Q: What does vdW-DF-C09 give for a 2D slab of ZrSSe (-0.8% biaxial strain in its plane) (remark: doubtful)?
A: The E_vac − E_CBM is 5.17 eV.

Q: What does DFT-PBEsol give for a 2D slab of MgCdBr₄?
A: The E_vac − E_CBM is 3.71 eV.

Q: What does PBEsol+D3(BJ) give for a sheet of In2SeS (remark: doubtful)?
A: The E_vac − E_CBM is 4.42 eV.

Q: What does DFT-r2SCAN give for a 2D slab of ScAsSe₂Te (on the lattice of ScSbSe2Te) (remark: doubtful)?
A: The E_vac − E_CBM is 4.70 eV.

Q: What does DFT (LDA) give for a 2D slab of GeSc₂Se₂Te₂ (remark: doubtful)?
A: The E_vac − E_CBM is 5.25 eV.

Task: estimate the DFT-HSE06 result for a 2D slab of GaN.
Answer: E_vac − E_CBM 2.65 eV

Task: estimate the DFT-PBEsol result for a 2D slab of YSbS₃.
Answer: E_vac − E_CBM 4.38 eV

Task: estimate the DFT-PBEsol result for a sheet of Mo2S3Se (+0.5% biaxial strain in its plane) (remark: doubtful).
Answer: E_vac − E_CBM 4.32 eV

Task: estimate the DFT-PBEsol result for a 2D slab of W₂Se₃S.
Answer: E_vac − E_CBM 3.71 eV

Q: What does WC give for a sheet of ZrPtS2Se2 (+3% uniaxial strain along a shortest lattice vector) (remark: doubtful)?
A: The E_vac − E_CBM is 5.30 eV.

Task: estimate the DFT-r2SCAN result for a 2D slab of CdI₂.
Answer: E_vac − E_CBM 3.77 eV

Task: estimate the DFT (LDA) result for a 2D slab of BiAsSTe₂ (on the lattice of BiSbSTe2) (remark: doubtful).
Answer: E_vac − E_CBM 4.80 eV

Q: What does SCAN give for a 2D slab of PbBi₂Se₄?
A: The E_vac − E_CBM is 5.02 eV.

Q: What does WC give for a sheet of BiSb5Se9?
A: The E_vac − E_CBM is 4.95 eV.

Q: What does r2SCAN+D3(BJ) give for a 2D slab of Sn₂GeS₆?
A: The E_vac − E_CBM is 5.30 eV.

Q: What does HSE06@PBE give for a 2D slab of MoSSe (+1% biaxial strain in its plane) (remark: doubtful)?
A: The E_vac − E_CBM is 3.42 eV.

Q: What does DFT-r2SCAN give for a sheet of InSbTe2Se (on the lattice of BiSbTe2Se) (remark: doubtful)?
A: The E_vac − E_CBM is 5.17 eV.

Task: estimate the PBE+D3 result for a 2D slab of InS (+1.6% biaxial strain in its plane).
Answer: E_vac − E_CBM 4.60 eV

Task: estimate the DFT-PBEsol result for a 2D slab of Ga₂SeS (remark: doubtful).
Answer: E_vac − E_CBM 3.83 eV

Task: estimate the r2SCAN+D3(BJ) result for a 2D slab of AlI₃.
Answer: E_vac − E_CBM 3.60 eV

Q: What does DFT-PBEsol give for a 2D slab of AlBP₂?
A: The E_vac − E_CBM is 3.67 eV.

Q: What does DFT-PBEsol give for a 2D slab of BN (+1.5% biaxial strain in its plane)?
A: The E_vac − E_CBM is 1.43 eV.

Task: estimate the DFT-PBEsol result for a 2D slab of SnGe₅O₃Se₃ (remark: doubtful).
Answer: E_vac − E_CBM 3.68 eV

Task: estimate the DFT-r2SCAN result for a sheet of Sn2CO2 (+1.5% biaxial strain in its plane).
Answer: E_vac − E_CBM 5.94 eV

Q: What does MS2 give for a 2D slab of GaTe?
A: The E_vac − E_CBM is 3.73 eV.

Task: estimate the DFT-PBEsol result for a 2D slab of ZrSe₃ (+0.8% biaxial strain in its plane).
Answer: E_vac − E_CBM 4.95 eV

Task: estimate the HSE06@PBE result for a sheet of InTe.
Answer: E_vac − E_CBM 3.50 eV

Q: What does HSEsol give for a 2D slab of Zr₂S₃Se?
A: The E_vac − E_CBM is 5.14 eV.

Q: What does DFT-PBE give for a 2D slab of SnO (+4.8% uniaxial strain along a shortest lattice vector)?
A: The E_vac − E_CBM is 2.40 eV.

Task: estimate the DFT-PBEsol result for a 2D slab of WMoS₄.
Answer: E_vac − E_CBM 4.17 eV

Q: What does RPBE give for a 2D slab of GeTe (-3% biaxial strain in its plane)?
A: The E_vac − E_CBM is 3.34 eV.

Q: What does DFT-PBE give for a 2D slab of As₂Sb₂S₃Te₂Se (remark: doubtful)?
A: The E_vac − E_CBM is 4.23 eV.